Within r²SCAN, Pt14IrMoS16 (Cm) is found to have a modulus of elasticity in shear of 52 GPa and a Young's modulus of 140 GPa.
The (010) surface of K3NaRu2O8 (C2/c) was studied in r²SCAN, where its specific surface energy equals 0.34 J/m².
Within r²SCAN, TiTa4N5 (10-11) (#166) is found to have a specific surface energy of 2.70 J/m².
Sc4O4N (#166) was studied in r²SCAN, where its mean atomic volume equals 11.2 Å³ per atom.